r²SCAN predicts that GdGa2Sb (space group P4/mmm) has a density of states within about 0.2 eV of the Fermi energy of 0.337 states/eV per atom, a spin polarization near E<sub>F</sub> of -12.59 % and a max. atomic spin moment m<sub>s</sub> of 6.794 Bohr magnetons. GGA-PBEsol gives monoclinic Cr<sub>3</sub>Cu<sub>7</sub> (space group C2/m, no. 12) (remark: not the ground state) a density of states within about 0.2 eV of the Fermi energy of 0.570 states/eV per atom, a spin polarization near E<sub>F</sub> of 5.10 % and a max. atomic spin moment m<sub>s</sub> of 3.125 Bohr magnetons. HSE gives tetragonal V<sub>3</sub>CrC<sub>4</sub> (space group P4/mmm, no. 123) a density of states within about 0.2 eV of the Fermi energy of 0.447 states/eV per atom, a Hill shear modulus of 239.2 GPa, a VRH Young's modulus of 585.1 GPa, a C11 of 679.5 GPa, a C12 of 210.0 GPa and a C13 of 163.8 GPa. r²SCAN gives tetragonal Cu<sub>2</sub>NiSn (space group P4/mmm, no. 123) a density of states within about 0.2 eV of the Fermi energy of 0.421 states/eV per atom and an average v<sub>F</sub> of 7.414 10⁵ m/s. HSE predicts that monoclinic SnGeSi<sub>4</sub>C<sub>4</sub> (space group Cm, no. 8) has a density of states within about 0.2 eV of the Fermi energy of 0.058 states/eV per atom. OFR2 predicts that orthorhombic MgRu<sub>2</sub>P (space group Cmcm, no. 63) has a density of states within about 0.2 eV of the Fermi energy of 0.548 states/eV per atom. GGA-PBEsol gives tetragonal niobium(IV) oxide (NbO<sub>2</sub>) (space group I4<sub>1</sub>/amd, no. 141) (under biaxial strain of +1.5% in the (001) plane) a density of states within about 0.2 eV of the Fermi energy of 0.279 states/eV per atom, an energy relative to the unstrained structure of 11.00 meV atom⁻¹ and an average of the two in-plane principal stresses (tension taken as positive) of 9.831 GPa. r²SCAN+SOC gives Hf3Ga2 (space group P4/mbm) (on the lattice of Hf3Si2) a density of states within about 0.2 eV of the Fermi energy of 0.986 states/eV per atom.